* Nb2Te3 [P21/m], (110) surface, 9.5 Å film: GGA-PBEsol ionization energy 3.82 eV
* Ta₄Mo [I4/m]: BLYP density of states within about 0.2 eV of the Fermi level 1.092 states/eV per atom
* MgBi2O6 [P42/mnm], (001) surface, 14.7 Å film: HSE mean distance to the nearest neighbour 2.044 Å, distance between the film's outermost nuclei 13.41 Å, shortest distance between two atoms 1.945 Å
* YB₄ [P4/mbm], Ta-on-Y substitution, 1/8 substitution: HSE density of states within about 0.4 eV of the Fermi level 0.102 states/eV per atom
* MgScHfFe [P4mm], (110) surface, 8.6 Å film: GGA-PBEsol work function 3.80 eV
* Zr3PtCu2Al3 [P-62m]: r²SCAN lattice constant a 6.595 Å, lattice constant c 4.047 Å, density 7.373 g/cm³, mean distance to the nearest neighbour 2.615 Å, shortest distance between two atoms 2.520 Å
* Ni3Al8 [C2/m]: GGA-PBEsol density of states within about 0.4 eV of the Fermi level 0.486 states/eV per atom
* LiNbO3-type MgTiO₃, Br-on-O substitution, 1/24 substitution: DD-RSH-CAM (remark: doubtful) calculated widest gap near the Fermi level 3.709 eV; vs experiment: undoped MgTiO3 (R-3): band gap = 3.7 eV (298 K)
* AgGa4Al3 [P-1], neutral Al vacancy (10-fold site), 32-atom cell: rVV10 density of states within about 0.4 eV of the Fermi level 0.383 states/eV per atom
* SnGe [P2₁], neutral vacant Ge site (site 1 of 3), in the tin-rich limit, using a cell of 24 atoms: r²SCAN formation energy 1.93 eV
* Co2Pt2Cu [Imm2], (110) surface, 4.3 Å film: r²SCAN magnetic moment 0.98 μB per atom
* Ag₅F₄Br [I4/m], (100) face, film 11.7 angstroms in thickness: GGA-PBEsol electron affinity 5.37 eV
* TiTa₄Mo₅ [P4/mmm], (110) face, film 6.8 angstroms in thickness: r2SCAN+D3(BJ)-ATM work function 4.75 eV
* BaCaAs₂ [P6̄m2], (112̄0) face, film 11.8 angstroms in thickness: r²SCAN work function 2.78 eV
* Ba₂NiO₄ [I4/mmm], (001) face, film 6.4 angstroms in thickness: HSE work function 3.91 eV
* CrCo₂Ga Heusler alloy, Ge-on-Ga substitution, 1/8 substitution: r²SCAN substitution energy -0.23 eV
* BaIrRhP₂ [I4̄m2]: MACE-MPA-0 (machine-learned potential) elastic constant C44 32.30 GPa, Poisson's ratio (Hill average) 0.257, longitudinal speed of sound in a polycrystal 3.992 km/s, transverse speed of sound in a polycrystal 2.284 km/s, elastic Debye temperature 276.0 K
* Hf6NbC7 [R-3m], neutral O interstitial, 42-atom cell: r²SCAN largest shift of a host atom 0.200 Å
* Mg₃YSc₃ [P6₃/m], (0001) face, film 10.5 angstroms in thickness: HSE work function 3.82 eV
* A15 V₃Co, Pt-on-Co substitution, 1/8 substitution: HSE substitution energy -1.68 eV
* RhAl3 [P63/mmc], (0001) surface, 15.5 Å film: WC (remark: doubtful: it includes the strain energy of another functional's geometry) surface energy 1.54 J/m²
* UO₂Br [Cmcm], 2D slab, 2-layer-thick film: MACE-MPA-0+D3(BJ) (machine-learned potential) cleavage energy 0.20 J/m²
* BaAgSn [P213]: SevenNet-0 (machine-learned potential) (remark: without LO-TO splitting) highest zone-center phonon 156 cm⁻¹
* Cu₈GaAl₂ [P1̄]: GGA-PBEsol (remark: doubtful: it relaxed to a cell whose proportions differ from the given one's by over 8%) density of states within about 0.4 eV of the Fermi level 0.276 states/eV per atom
* rhombohedral graphite (C), substitutional P atom, 1/50 substitution: rVV10 (remark: doubtful: a reported test of magnetic order or of stability may not show what is said of it) substitution energy 3.41 eV
* orthorhombic EuCrO₃: GGA-PBEsol (remark: not the ground state) volume 10.9 Å³ per atom
* MgBi₂Te₄ [R3̄m], 2D slab, 1-layer: HISS (remark: doubtful) electron effective mass 0.12 electron masses
* MgRh₂PdB [P2/m], Cu-on-Pd substitution, 1/6 substitution: GGA-PBEsol substitution energy 0.35 eV
* W₃Mo [I4/mmm], (100) face, film 6.7 angstroms in thickness: HSE12s (remark: doubtful) density of states within about 0.2 eV of the Fermi level 0.583 states/eV per atom
* Cd4Se3Te [P3m1], neutral Cd interstitial, 48-atom cell, from the pure elements: r2SCAN+D3(BJ)-ATM (remark: doubtful: it includes the strain energy of another functional's geometry) formation energy 1.59 eV
* Sc7Co2S2 [Imm2], (010) surface, 6.8 Å film: GGA-PBEsol work function 3.98 eV
* AuCuNi₃Sn₂ [P1]: r²SCAN lattice constant a 3.944 Å, lattice constant b 5.133 Å, lattice constant c 6.205 Å